{"compound": "TaCoPtAl", "space_group": "F-43m", "method": "SCAN", "mean density of states in a window of roughly ±0.2 eV centred on EF [states/eV per atom]": 0.557, "average vF [10⁵ m/s]": 3.904, "DOS spin polarization near EF [%]": -26.29, "highest spin moment of any atom [Bohr magnetons]": 1.727}
{"compound": "SnHfMoS6", "space_group": "P3m1", "system": "at 6 GPa", "method": "rev-vdW-DF2", "mean density of states in a window of roughly ±0.2 eV centred on EF [states/eV per atom]": 0.204}
{"compound": "AgCuBrI", "space_group": "P3m1, no. 156", "method": "WC", "atomic volume [Å³/atom]": 28.1}
{"compound": "TaAu", "space_group": "Cmme, no. 67", "method": "PBEsol", "atomic volume [Å³/atom]": 17.2}
{"compound": "Zn6SSe2Te3", "space_group": "Pmm2", "method": "PBEsol", "heat of formation [eV per atom]": -0.52}
{"compound": "Ca₃BiO₆", "space_group": "R3̄, no. 148", "method": "SevenNet-l3i5 (machine-learned potential)", "heat of formation [eV per atom]": -2.06}
{"compound": "KCaTa₂O₆", "space_group": "Cmmm, no. 65", "method": "PBEsol", "heat of formation [eV per atom]": -2.88}
{"compound": "Cd₂Be₄Se₃Te₃", "space_group": "P3m1, no. 156", "system": "+2.4% (0001) biaxial strain, out-of-plane dimension fixed", "method": "HSE06", "calculated lowest direct bandgap [eV]": 1.378, "strain energy [meV per atom]": 9.702, "average in-plane normal stress (+ tensile, − compressive) [GPa]": 2.724}